Simulation summary

r2SCAN predicts that the (01-15) surface of PbBiTe4 in R-3m has an E_surf of 0.31 J/m^2.

r2SCAN predicts that the (100) surface of LiNi3O4 in Pm-3m has an E_surf of 0.83 J/m^2.

r2SCAN predicts that Ta5Ir3O(11-22) surface in P63/mcm, No. 193 has a work function Φ of 4.32 eV.

HSE06 gives Li4Sr3Ge2N6 in C2/m a calculated direct band gap of 3.35 eV, a calculated density of 4.41 g/cm³ and an E_hull (compound itself excluded from the hull) of 34 meV/atom.

r2SCAN+rVV10 gives Ge5As4P25 in C2, No. 5 a calculated EP at the smallest direct gap of 1.00 eV.

r2SCAN's bands fitted to HSE06's (with spin-orbit coupling) gives Mg2HgTe3 in P31, No. 144 (temperature: 900, bands: hse06, carriers: holes, doping: 19) an E_CBM − E_VBM of the bands used (HSE06+SOC) of 1.70 eV.

r2SCAN predicts that Zr5Mo(30-1) surface in C2/m, No. 12 has an E_surf of 1.76 J/m^2.

HSE06 predicts that Sr2PbSnO6 in P21/c, No. 14 has a formation energy from the elements of -1.98 eV per atom.